First-principles data

* a-Ga₀.₉La₀.₁O₁.₅/4H-SiC heterojunction: dielectric-dependent PBE0 (remark: a learned potential made the glass) computed insulator band gap 4.922 eV
* HfRh on a GaN(0001) substrate: r2SCAN with HSE06 band edges (remark: this method failed its lab check) n-type Schottky barrier height 0.65 eV, p-type Schottky barrier height 2.50 eV
* Hf3Mg on amorphous Al2O3: DFT-r2SCAN (remark: a learned potential made the glass) separated-electrode WF 3.493 eV, work per unit area to separate the interface without relaxation 3.000 J m⁻²
* PbTi₀.₅Zr₀.₅O₃–LaScO₃ heterointerface, coherently strained to (001)-oriented GdScO₃: a dielectric-dependent hybrid + SOC (remark: this method failed a lab check: barrier for electrons) conduction-band offset (LaScO3 minus PbTi0.5Zr0.5O3) 2.198 eV
* orthorhombic AuSn₄(001)/tetragonal InGaP₂(100) [zincblende (110)]: r2SCAN+rVV10 with HSE06 band edges (remark: this method failed a lab check: a barrier's change between two metals on one substrate) n-type Schottky barrier height 1.15 eV, p-type Schottky barrier height 0.63 eV
* I4/mmm Y2BiO2(001) on F-43m CdTe(110): r2SCAN+rVV10 with HSE06 band edges (remark: this method failed a lab check: a barrier's change between two metals on one substrate) n-type Schottky barrier height 0.72 eV, p-type Schottky barrier height 0.57 eV
* MoTeS/WS₂ bilayer: r2SCAN+rVV10 E_b 17.80 meV/Å², separation between the two sheets 3.368 angstrom, interface dipole Δ 0.054 eV
* tetragonal MoSi₂(001)/tetragonal TiSb₂(101) junction: r2SCAN+rVV10 work of separation W_sep 2.14 J m⁻², shortest distance across the interface 2.44 angstrom, junction contact potential 0.30 eV